First-principles data

According to HSE06 hybrid DFT, a neutral vacancy on the Zn sublattice (V_Zn) (site 2 of 2) in MgBeZn2Te4 [P3m1, #156] (periodic cell with 32 atoms) has a theoretical largest spacing between adjacent energy levels near the Fermi level of 2.417 eV and a theoretical electronic gap between occupied and empty levels of 0.000 eV. According to r2SCAN-L, Mo substituting for Ni in NiAl2O4 [Fd-3m] (1 in 4) has a density of states within about 0.4 eV of the Fermi energy of 0.407 states/eV per atom, a degree of spin polarisation around E_F of -52.57 %, a M_tot per cell of 4.599 μ_B and a maximum local spin moment of 1.390 μ_B. According to DFT (PBEsol), SrPdSb [I41md] has a single-crystal elastic constant C33 of 128.3 GPa, a single-crystal elastic constant C44 of 24.70 GPa, a Poisson's ratio ν_H in the Hill approximation of 0.333, a longitudinal wave velocity of the polycrystalline aggregate of 3.846 km/s, an isotropic aggregate V_S of 1.923 km/s and a Debye temperature Θ_D from the average sound velocity of 215.9 K. According to rMS-RPBEl, a neutral Nb vacancy (site 2 of 3) in Nb10Si6C [P-31m] (34-atom cell) has a density of states within about 0.4 eV of the Fermi energy of 0.451 states/eV per atom. At the DFT (PBEsol) level, a substitutional La impurity at the Ba site (La_Ba) in ordered Ba0.5Sr0.5Zn [R3m, #160] (1 out of 7) shows a unit-cell edge length a of 4.512 Å, a unit-cell parameter c of 23.48 Å, an avg. dopant–NN distance (6 neighbors) of 3.095 Å and a relative change in mean atomic volume of -1.438 %. At the DFT-LDA level, a neutral vacancy on the Se sublattice (V_Se) (site 1 of 5) in ordered In0.375Ga0.625Se0.625S0.375 [P3m1, #156] (supercell size: 64 atoms, reference: pure elements) (remark: doubtful: it includes the strain energy of another functional's geometry) shows an E_form of 3.01 eV. At the DFT (PBEsol) level, CoAl3 [P63/mmc, #194] shows a density of states within about 0.2 eV of the Fermi energy of 0.204 states/eV per atom. According to DFT-LDA, a substitutional Sb impurity at the Te site (Sb_Te) (site 4 of 5) in Hg5ZnSeTe5 [P1, #1] (1 out of 15) (remark: doubtful: it includes the strain energy of another functional's geometry) has a substitution energy of 0.87 eV. At the r2SCAN meta-GGA level, a substitutional Zr impurity at the Nb site (Zr_Nb) in C15 NbCr2 [Fd-3m, #227] (1 out of 8) shows a density of states within about 0.4 eV of the Fermi energy of 0.953 states/eV per atom. At the r2SCAN meta-GGA level, a substitutional Fe impurity at the vanadium site (Fe_V) in TiVPt6 [P4/mmm, #123] (1 out of 4) shows a unit-cell edge length a of 3.910 Å, a unit-cell parameter c of 7.817 Å, an avg. dopant–NN distance (12 neighbors) of 2.771 Å and a relative change in mean atomic volume of -0.154 %. At the DFT (PBEsol) level, a neutral vacancy on the La sublattice (V_La) in LaAg4Sn [F-43m, #216] (supercell size: 24 atoms, reference: pure elements) shows an E_form of 1.81 eV. At the DFT-LDA level, CuGe4 [P3121, #152] (remark: doubtful: it includes the strain energy of another functional's geometry) shows a ΔH_f of 0.23 eV/atom.